Simulation summary

| crystal | system | method | remark | ⁷¹Ga quadrupolar coupling constant C_Q [MHz] |
|---|---|---|---|---|
| amorphous InGaZnO₄ with a low mass density of 5.24 g cm⁻³ | Ga atom (bonded to 5 O; 3.06 Å from the defect) at interstitial H (charge +1; as a hydroxyl; nearest metals In at 2.6 Å, In at 2.6 Å, In at 2.9 Å, Ga at 3.1 Å and In at 3.1 Å) | HSE06 on r2SCAN geometries | such values missed their lab check; a learned potential made the glass | -10.4 |